Simulation summary

DFT-LDA run on Ti3InN (Pm-3m, No. 221) finished: volume per atom = 14.0 Å³/atom
r2SCAN meta-GGA run on PdCo2B (Cmcm, No. 63) (remark: doubtful) finished: volume per atom = 10.5 Å³/atom
DFT (PBEsol) run on K2MgCl2I2 (I4/mmm), at 2 GPa finished: volume per atom = 28.7 Å³/atom
DFT (PBEsol) run on HfAl2F8 (C2/m, No. 12) finished: volume per atom = 13.6 Å³/atom
PET-OMat-S (machine-learned potential) run on VTl2F4 (I4/mmm, No. 139), biaxial ε_∥ = -1%, (110) plane finished: volume per atom = 18.0 Å³/atom
PET-MAD-S 1.6+D3(BJ) (machine-learned potential) run on C6H9N3S2 (P21), at 1 GPa finished: volume per atom = 10.5 Å³/atom
DFT-LDA run on molybdenum oxydibromide (C2/m, No. 12), biaxial ε_∥ = +2.4%, (100) plane finished: volume per atom = 20.6 Å³/atom
r2SCAN meta-GGA run on Zr6CuSn (Pm-3) finished: volume per atom = 21.2 Å³/atom
r2SCAN meta-GGA run on Zr2Nb3Cr (R-3m, No. 166) finished: volume per atom = 18.9 Å³/atom
r2SCAN meta-GGA run on LaPb (Pm-3m) finished: volume per atom = 32.6 Å³/atom
HSE06 hybrid DFT run on lead metatantalate (P-31m, No. 162) finished: volume per atom = 14.6 Å³/atom
DFT (PBEsol) run on Ni3In (P63/mmc, No. 194), at 12 GPa finished: volume per atom = 11.8 Å³/atom
r2SCAN meta-GGA run on TaCu5Au4 (C2/m) finished: volume per atom = 14.6 Å³/atom
optPBE-vdW run on YBiO2Te (P21/m, No. 11) finished: volume per atom = 21.9 Å³/atom
MACE-MPA-0 (machine-learned potential) run on Cu6SiGe (Pmm2, No. 25), uniaxial strain ∥ [100]: -3% finished: volume per atom = 12.3 Å³/atom
GFN1-xTB (tight binding) run on In3BP4 (Amm2, No. 38) finished: volume per atom = 22.7 Å³/atom